DFT results

CHI2 + F⁻ channel of DEA to gaseous CHFI2; PBE0-D3(BJ)//ωB97X-D3(BJ) (remark: not checked against measurements); thermochemical reaction threshold ΔE(0 K) 1.10 eV
gas-phase dissociative electron attachment e⁻ + ZnMe(OMe) → Zn(OMe) + CH3⁻; r²SCAN-D4//ωB97X-D3(BJ) (remark: not checked against measurements); thermochemical reaction threshold ΔE(0 K) 3.12 eV
gas-phase dissociative ionization e⁻ + MoCp2H2 → MoCpH2 + Cp⁺ + 2 e⁻; ωB97M-V//ωB97X-D3(BJ) (remark: not checked against measurements); thermochemical reaction threshold ΔE(0 K) 13.21 eV
gas-phase dissociative electron attachment e⁻ + SiMe(OEt)2 → Si(OEt)2 + CH3⁻; PBE0-D3(BJ)//ωB97X-D3(BJ) (remark: not checked against measurements); thermochemical reaction threshold ΔE(0 K) 1.91 eV
the gas-phase dissociative ionization e⁻ + BuPO3H2 → nBu + PO(OH)2⁺ + 2 e⁻, parent molecule: butylphosphonic acid; PBE0-D3(BJ)//ωB97X-D3(BJ) (remark: not checked against measurements); thermochemical reaction threshold ΔE(0 K) 11.93 eV
gas-phase dissociative electron attachment e⁻ + Hthd → (CH3)3CC(OH)CHCO + tBu⁻, parent molecule: 2,2,6,6-tetramethyl-3,5-heptanedione (enol); r²SCAN-D4//ωB97X-D3(BJ) (remark: not checked against measurements); thermochemical reaction threshold ΔE(0 K) 3.46 eV
CH2FCHF + H⁺ + 2e⁻ channel in the electron ionization of gas-phase CH2FCH2F, parent molecule: 1,2-difluoroethane; B2GP-PLYP-D3(BJ)//ωB97X-D3(BJ) (remark: this method's mean absolute error is over its lab check's limit); thermochemical reaction threshold ΔE(0 K) 17.69 eV
electron-impact polar dissociation of Se(CF3) gas to Se⁻ + CF3⁺; CCSD(T)//ωB97X-D3(BJ) (remark: not checked against measurements); thermochemical reaction threshold ΔE(0 K) 9.66 eV
EI fragmentation CH3OO + e⁻ → [CH3]⁺ + O2 + 2e⁻ (gas phase), parent molecule: methylperoxyl radical; B2GP-PLYP-D3(BJ)//ωB97X-D3(BJ) (remark: not checked against measurements); thermochemical reaction threshold ΔE(0 K) 10.92 eV
SiHFI + H⁺ + 2e⁻ channel in the electron ionization of gas-phase SiH2FI; r²SCAN-D4//ωB97X-D3(BJ) (remark: not checked against measurements); thermochemical reaction threshold ΔE(0 K) 17.27 eV
the gas-phase ion-pair formation e⁻ + Ni(CO)2(CNMe) → Ni(CO)2⁺ + CNMe⁻ (as loosely held pieces) + e⁻, CNMe: methyl isocyanide; PBE0-D3(BJ)//ωB97X-D3(BJ) (remark: not checked against measurements; the double hybrid and the other functionals disagree); thermochemical reaction threshold ΔE(0 K) 9.42 eV
gas-phase ion-pair formation e⁻ + V(O)Me → VO⁺ + CH3⁻ + e⁻; ωB97M-V//ωB97X-D3(BJ) (remark: not checked against measurements); thermochemical reaction threshold ΔE(0 K) 9.56 eV
gas-phase dissociative ionization e⁻ + TeHPh → TeH + Ph⁺ + 2 e⁻; B2GP-PLYP-D3(BJ)//ωB97X-D3(BJ) (remark: not checked against measurements); thermochemical reaction threshold ΔE(0 K) 10.88 eV
ion-pair production in the gas phase (e + TaO2I → TaO2⁺ + I⁻ + e); B2GP-PLYP-D3(BJ)//ωB97X-D3(BJ) (remark: not checked against measurements); thermochemical reaction threshold ΔE(0 K) 8.94 eV
gas-phase dissociative electron attachment e⁻ + SnMe(OH)3 → SnMe(OH)2⁻ + OH; B2GP-PLYP-D3(BJ)//ωB97X-D3(BJ) (remark: not checked against measurements); thermochemical reaction threshold ΔE(0 K) 1.61 eV
gas-phase dissociative ionization e⁻ + InEt2(hmds) → InEt(hmds)⁺ + C2H5 + 2 e⁻, hmds: bis(trimethylsilyl)amido; r²SCAN-D4//ωB97X-D3(BJ) (remark: not checked against measurements); thermochemical reaction threshold ΔE(0 K) 7.78 eV
the gas-phase dissociative ionization e⁻ + allyl → CH2CHCH + H⁺ + 2 e⁻, parent molecule: allyl radical; B2GP-PLYP-D3(BJ)//ωB97X-D3(BJ) (remark: not checked against measurements); thermochemical reaction threshold ΔE(0 K) 18.18 eV
the gas-phase dissociative electron attachment e⁻ + ZrFCl2 → ZrFCl + Cl⁻; B2GP-PLYP-D3(BJ)//ωB97X-D3(BJ) (remark: not checked against measurements); thermochemical reaction threshold ΔE(0 K) 1.86 eV
gas-phase dissociative ionization e⁻ + Si(SiMe3)F2 → SiF2⁺ + SiMe3 + 2 e⁻; B2GP-PLYP-D3(BJ)//ωB97X-D3(BJ) (remark: not checked against measurements); thermochemical reaction threshold ΔE(0 K) 12.07 eV
the gas-phase ion-pair formation e⁻ + TeO(OH)2 → Te(OH)2⁺ + O⁻ + e⁻; B2GP-PLYP-D3(BJ)//ωB97X-D3(BJ) (remark: not checked against measurements); thermochemical reaction threshold ΔE(0 K) 11.05 eV
gas-phase dissociative electron attachment e⁻ + InCl(OtBu) → In(OtBu) + Cl⁻; PBE0-D3(BJ)//ωB97X-D3(BJ) (remark: not checked against measurements); thermochemical reaction threshold ΔE(0 K) -1.38 eV
gas-phase dissociative ionization e⁻ + GaCl(NMe2) → Ga(NMe2) + Cl⁺ + 2 e⁻; r²SCAN-D4//ωB97X-D3(BJ) (remark: not checked against measurements); thermochemical reaction threshold ΔE(0 K) 15.69 eV
gas-phase dissociative electron attachment e⁻ + SeH(OiPr) → Se(OiPr)⁻ + H; PBE0-D3(BJ)//ωB97X-D3(BJ) (remark: not checked against measurements); thermochemical reaction threshold ΔE(0 K) 1.10 eV
gas-phase dissociative ionization e⁻ + SiF(OEt) → Si(OEt) + F⁺ + 2 e⁻; B2GP-PLYP-D3(BJ)//ωB97X-D3(BJ) (remark: not checked against measurements); thermochemical reaction threshold ΔE(0 K) 23.82 eV
SiH2Cl + F⁻ channel of DEA to gaseous SiH2FCl; PBE0-D3(BJ)//ωB97X-D3(BJ) (remark: not checked against measurements); thermochemical reaction threshold ΔE(0 K) 3.10 eV
gas-phase dissociative ionization e⁻ + SiPh → Si⁺ + Ph + 2 e⁻; r²SCAN-D4//ωB97X-D3(BJ) (remark: not checked against measurements); thermochemical reaction threshold ΔE(0 K) 11.67 eV
ion-pair production in the gas phase (e + CHBrI2 → CHBrI⁺ + I⁻ + e); B2GP-PLYP-D3(BJ)//ωB97X-D3(BJ) (remark: not checked against measurements); thermochemical reaction threshold ΔE(0 K) 6.86 eV
Hf(OH)2 + Cl⁻ channel of DEA to gaseous HfCl(OH)2; PBE0-D3(BJ)//ωB97X-D3(BJ) (remark: not checked against measurements); thermochemical reaction threshold ΔE(0 K) 1.74 eV
gas-phase dissociative electron attachment e⁻ + ZnCl2(NMe3) → ZnCl2⁻ + NMe3; ωB97M-V//ωB97X-D3(BJ) (remark: not checked against measurements); thermochemical reaction threshold ΔE(0 K) -0.03 eV
dissociative electron attachment to gas-phase NbO2 yielding NbO⁻ + O; B2GP-PLYP-D3(BJ)//ωB97X-D3(BJ) (remark: not checked against measurements; spin-contaminated); thermochemical reaction threshold ΔE(0 K) 5.71 eV
OsO2F + F⁻ channel of DEA to gaseous OsO2F2; r²SCAN-D4//ωB97X-D3(BJ) (remark: not checked against measurements); thermochemical reaction threshold ΔE(0 K) 0.28 eV
ion-pair production in the gas phase (e + ZnCl(NiPr2) → Zn(NiPr2)⁺ + Cl⁻ + e); B2GP-PLYP-D3(BJ)//ωB97X-D3(BJ) (remark: not checked against measurements; a ground state's spin is unsure); thermochemical reaction threshold ΔE(0 K) 8.06 eV